Simulation summary

formula, case, theory, remark, result
adsorbate-free CoSi2(111) cut to expose an intact Si-Co-Si sandwich layer, "O atom (in C4CoO4; bonded to C; O-C 1.18 Å) of reacted Co2(CO)8 (split into 2 × C4CoO4 (on Co and Si)), coverage 0.91 per nm²", r2SCAN ΔSCF on r2SCAN+rVV10 geometries, not checked against measurements; other products may be lower, "ΔEB(O 1s) + Φ(adsorbate-free surface), relative to the average over 6 O bonded to C in gaseous Co2(CO)8 -3.76 eV; initial-state part of the O 1s shift (relative to O bonded to C in gaseous Co2(CO)8, a mean over 6 such atoms, after adding the adsorbate-free surface's work function) -1.13 eV; final-state (screening) part of the O 1s shift (relative to O bonded to C in gaseous Co2(CO)8, a mean over 6 such atoms, after adding the adsorbate-free surface's work function) -2.63 eV"
a regular Si atom (as a self-trapping site) near the interface of monoclinic HfO2(001) on amorphous SiO2, "0.6 Å into the amorphous SiO2 from interface 1, at a site bonded to 4 O", TASK, one site in one model; a metastable level in HSE06; the carrier is trapped on other atoms nearby; involves a charge at which the stack's own anions bond to each other; the same calculation in HSE06 missed its lab check, "trap energy above the monoclinic HfO2 valence band, +2/+1 transition 0.41 eV"
GaP, "oxygen–oxygen defect pair (O_P–O_P), charge +2, atom: O with 3 Ga at 1.98 to 2.03 Å, part of the defect", HSE06 ΔSCF on r2SCAN geometries, such values missed their lab check; one k-point can split like atoms by about 0.3 eV, O 1s core-level shift with respect to O_P in the +1 charge state 0.26 eV
bare Pt(111), "surface Pt atom (bonded to 9 Pt, and to Cl of the adsorbate; level with the adsorbate-free surface's top heavy atom; one of 4 alike) beside the adsorbed product of the step SiH2Cl2 → SiH2Cl* + Cl*, coverage 0.94 per nm²", r2SCAN on r2SCAN+rVV10 geometries, the program warned about the relaxation's electronic state; the product may have lower forms, "initial-state Bader charge of Pt (no core hole) 0.05 e; net Bader charge of the core-ionized platinum atom, core-hole charge included 0.10 e; max–min spread in initial-state Pt 4f7/2 chemical shifts among like atoms 0.07 eV"